First-principles data

HfO2 (space group Pca21), (100) surface, 10.4 Å film / PBEsol / electron affinity 3.08 eV; vs expt.: HfO2 (phase not stated): electron affinity 2.7 eV
zinc-blende AlN, (110) face, 9.3 Å thick film / PBEsol / electron affinity 3.11 eV; vs expt.: AlN (phase not stated): electron affinity 1.9 eV (clean surface, approximate)
ordered chalcopyrite ZnSnP2, (110) face, 6.0 Å thick film / PBE / electron affinity 4.99 eV; vs expt.: ZnSnP2 (chalcopyrite, I-42d): electron affinity 4.25 eV
monoclinic Ge1 N2 O1 Si1 (space group P21), (001) face, 4.8 Å thick film / PBEsol / electron affinity 4.07 eV
Ag2CO3 (space group P21/m), (001) surface, 14.8 Å film / HSE06@PBE / electron affinity 5.13 eV
chalcopyrite CuInSe2 (space group I-42d), (110) surface, 6.1 Å film / LDA / electron affinity 4.70 eV; vs expt.: CuInSe2 (I-42d): electron affinity 4.58 eV
hexagonal As1 Li3 (space group P6/mmm), (11-20) face, 11.3 Å thick film / r2SCAN+D3(BJ) / electron affinity 2.95 eV
monoclinic Al2 O7 Si2 (space group C2/c), (001) face, 4.4 Å thick film / PBEsol / electron affinity 2.50 eV
defect stannite ZnGa2S4, (101) face, 13.9 Å thick film / r2SCAN / electron affinity 4.11 eV
In1 Sb1, (110)-oriented slab, ~9 Å thick, outermost Sb replaced by P / LDA / electron affinity 4.54 eV
rhombohedral Bi1 Na1 Se2 (space group R3m), (11-20) face, 7.4 Å thick film / PBEsol / electron affinity 3.67 eV
rock-salt RbF (space group Fm-3m), (001) surface, 17.2 Å film / PBE / electron affinity 0.81 eV